tetragonal LaPdGa<sub>5</sub> in P4/mmm, neutral C in an interstitial position, 28-atom cell, from the pure elements
functional: r2SCAN+SOC
defect formation enthalpy ΔH<sub>f</sub>: 1.1 eV

orthorhombic Zr<sub>3</sub>Ge<sub>2</sub>SiN<sub>8</sub> in Imm2, neutral Si self-interstitial, 28-atom cell, from the pure elements
functional: DFT-PBEsol
remark: doubtful: the cells may differ in a second way, such as a distortion that only some of them made, so their differences needn't come from the stated change
defect formation enthalpy ΔH<sub>f</sub>: -1.1 eV

Ru3Pd2Ni3Ge8 in Pm, neutral Ge-on-Ni antisite (site 2 of 3), 32-atom cell, from the pure elements
functional: DFT-HSE06
remark: doubtful: it includes the strain energy of another functional's geometry
defect formation enthalpy ΔH<sub>f</sub>: 2.7 eV

tetragonal Sr<sub>4</sub>Mg<sub>3</sub>Al in P4/mmm, neutral Al self-interstitial, 32-atom cell, from the pure elements
functional: DFT-r2SCAN
defect formation enthalpy ΔH<sub>f</sub>: 1.0 eV

rhombohedral SrPd<sub>2</sub>Ga in R-3m, neutral Sr monovacancy (16-fold site), 48-atom cell, from the pure elements
functional: PET-OMAD-S (machine-learned potential)
defect formation enthalpy ΔH<sub>f</sub>: 1.6 eV

orthorhombic Ta<sub>3</sub>NbW<sub>2</sub>Ru<sub>2</sub> in Pmm2, neutral Ta monovacancy (site 2 of 3), 32-atom cell, from the pure elements
functional: DFT-HSE06
remark: doubtful: it includes the strain energy of another functional's geometry
defect formation enthalpy ΔH<sub>f</sub>: 5.0 eV

VCuGa2 in P4/mmm, neutral V-on-Ga antisite, 32-atom cell, from the pure elements
functional: PET-MAD-S 1.6 (machine-learned potential)
defect formation enthalpy ΔH<sub>f</sub>: 0.5 eV

orthorhombic TiCuAl in Amm2, neutral Ti monovacancy (next to 5 Al, 7 Cu and 4 Ti), 36-atom cell, from the pure elements
functional: MACE-MPA-0 (machine-learned potential)
defect formation enthalpy ΔH<sub>f</sub>: 2.3 eV

cubic IrGe<sub>2</sub> in Fm-3m, neutral Ge monovacancy, 24-atom cell, Ge-rich
functional: mBEEF
remark: doubtful: it includes the strain energy of another functional's geometry
defect formation enthalpy ΔH<sub>f</sub>: 2.0 eV

trigonal HgZn<sub>2</sub>Se<sub>2</sub>Te in P3m1, neutral Zn monovacancy (next to 1 Se and 3 Te), 24-atom cell, from the pure elements
functional: DFT-r2SCAN
defect formation enthalpy ΔH<sub>f</sub>: 2.6 eV

orthorhombic Hf<sub>3</sub>Co<sub>4</sub>Ge<sub>2</sub>Si<sub>2</sub> in Immm, neutral antisite Ge on the Co sublattice, 33-atom cell, from the pure elements
functional: DFT-PBEsol
defect formation enthalpy ΔH<sub>f</sub>: 1.2 eV

tetragonal YNbSn in P4/nmm, neutral Y self-interstitial, 24-atom cell, from the pure elements
functional: r2SCAN+D3(BJ)-ATM
defect formation enthalpy ΔH<sub>f</sub>: 3.5 eV

LaRh2P2 in P3221, neutral La vacancy, 30-atom cell, from the pure elements
functional: PET-MAD-S 1.6 (machine-learned potential)
defect formation enthalpy ΔH<sub>f</sub>: 4.0 eV

hexagonal AuCu<sub>6</sub>Sn<sub>5</sub> in P-6m2, neutral Cu monovacancy (site 3 of 3), 36-atom cell, from the pure elements
functional: DFT-PBEsol
defect formation enthalpy ΔH<sub>f</sub>: 0.3 eV

CrNi3 in P4/mmm, neutral Cr-on-Ni antisite (next to 12 Ni), 36-atom cell, Cr-rich
functional: MACE-MPA-0 (machine-learned potential)
defect formation enthalpy ΔH<sub>f</sub>: 0.1 eV

orthorhombic SnClBr in Pnma, neutral Br monovacancy, 24-atom cell, from the pure elements
functional: rVV10
defect formation enthalpy ΔH<sub>f</sub>: 3.1 eV

trigonal Ti<sub>3</sub>VC<sub>2</sub>P<sub>2</sub> in P3m1, neutral antisite vanadium on the Ti sublattice (site 3 of 3), 32-atom cell, from the pure elements
functional: DFT-r2SCAN
defect formation enthalpy ΔH<sub>f</sub>: 0.7 eV

trigonal MgCd<sub>5</sub>Se<sub>2</sub>Te<sub>4</sub> in P3m1, neutral Se monovacancy (site 2 of 2), 36-atom cell, from the pure elements
functional: r2SCAN+D3(BJ)-ATM
defect formation enthalpy ΔH<sub>f</sub>: 3.2 eV

tetragonal Zr<sub>3</sub>Ru<sub>4</sub>Ga in P4/mmm, neutral Ga monovacancy, 32-atom cell, from the pure elements
functional: MACE-MPA-0 (machine-learned potential)
defect formation enthalpy ΔH<sub>f</sub>: 3.0 eV

monoclinic Zr<sub>4</sub>AlGe<sub>7</sub> in C2, neutral Ge monovacancy (site 1 of 5), 48-atom cell, from the pure elements
functional: DFT-PBEsol
remark: doubtful: it relaxed to a cell whose proportions differ from the given one's by over 8%
defect formation enthalpy ΔH<sub>f</sub>: 2.5 eV

LuRhSn in P31m, neutral Lu vacancy, 27-atom cell, from the pure elements
functional: BEEF-vdW
remark: doubtful: it includes the strain energy of another functional's geometry
defect formation enthalpy ΔH<sub>f</sub>: 3.0 eV

trigonal Pt<sub>3</sub>SeS<sub>3</sub>Te<sub>2</sub> in P3m1, neutral Li in an interstitial position, 36-atom cell, from the pure elements
functional: vdW-DF-C09
remark: doubtful: it includes the strain energy of another functional's geometry
defect formation enthalpy ΔH<sub>f</sub>: -0.9 eV

Ba2CaFeO6 in Fm-3m, neutral O vacancy, 30-atom cell, from the pure elements
functional: DFT-PBEsol
defect formation enthalpy ΔH<sub>f</sub>: 0.2 eV

Nb4VC2N3 in Amm2, neutral N vacancy (site 3 of 3), 50-atom cell, from the pure elements
functional: r2SCAN+SOC
remark: doubtful: it includes the strain energy of another functional's geometry
defect formation enthalpy ΔH<sub>f</sub>: 3.2 eV

tetragonal Mg<sub>3</sub>Sc<sub>4</sub>Ru in P4/mmm, neutral Ar in an interstitial position, 32-atom cell, from the pure elements
functional: DFT (LDA)
remark: doubtful: it includes the strain energy of another functional's geometry
defect formation enthalpy ΔH<sub>f</sub>: 4.0 eV

Ca2PtSi in R3m, neutral Ca vacancy (site 1 of 2), 28-atom cell, from the pure elements
functional: DFT-PBEsol
defect formation enthalpy ΔH<sub>f</sub>: 2.4 eV

tetragonal LaHfRh<sub>2</sub> in P4/mmm, neutral Rh monovacancy, 32-atom cell, from the pure elements
functional: DFT-HSE06
remark: doubtful: it includes the strain energy of another functional's geometry
defect formation enthalpy ΔH<sub>f</sub>: 2.2 eV

monoclinic ScNiF<sub>5</sub> in C2/c, neutral Ni monovacancy, 28-atom cell, from the pure elements
functional: DFT-PBEsol
remark: not the ground state; doubtful: the run may have ended in a false, metastable or unconverged electronic or spin state
defect formation enthalpy ΔH<sub>f</sub>: 3.4 eV

tetragonal TiSiC<sub>2</sub> in P-4m2, neutral antisite Ti on the Si sublattice, 32-atom cell, from the pure elements
functional: WC
remark: doubtful: it includes the strain energy of another functional's geometry
defect formation enthalpy ΔH<sub>f</sub>: 0.4 eV

tetragonal TiW<sub>2</sub>Al<sub>5</sub> in P4/mmm, neutral antisite Al on the W sublattice (next to 12 Al), 32-atom cell, from the pure elements
functional: DFT (LDA)
remark: doubtful: it includes the strain energy of another functional's geometry
defect formation enthalpy ΔH<sub>f</sub>: 0.2 eV

tetragonal In<sub>3</sub>SbSe<sub>2</sub> in I4/mmm, neutral antisite In on the Se sublattice, 30-atom cell, from the pure elements
functional: SOGGA
remark: doubtful: it includes the strain energy of another functional's geometry
defect formation enthalpy ΔH<sub>f</sub>: 1.3 eV

hexagonal HfNb<sub>2</sub>WN<sub>4</sub> in P-6m2, neutral W monovacancy, 32-atom cell, from the pure elements
functional: DFT-r2SCAN
defect formation enthalpy ΔH<sub>f</sub>: -1.1 eV